First-principles data

α-Al₂O₃, complex formed by a C dopant on an Al site and a missing Al atom, charge +2, spin 2, about C1 symmetry, nucleus: Al with 6 O at 1.89 to 1.94 Å, part of the defect, 3.69 Å from the atom with the most spin by PBEsol on HSE06 geometries (remark: the ground state is unsure; the isotropic part lacks core polarization) -> isotropic ²⁷Al HFCC -0.33 MHz, b(²⁷Al) = (A_∥ − A_iso)/2 0.15 MHz
wurtzite AlN (P63mc), P on N's site, charge +3, spin 1/2, about C1 symmetry, nucleus: Al with 3 N at 1.82 to 1.87 Å and 1 P at 2.22 Å, 2.22 Å from the atom with the most spin by PBEsol on HSE06 geometries (remark: a lower, rearranged state exists; the isotropic part lacks core polarization) -> isotropic ²⁷Al HFCC -10.9 MHz, b(²⁷Al) = (A_∥ − A_iso)/2 -0.14 MHz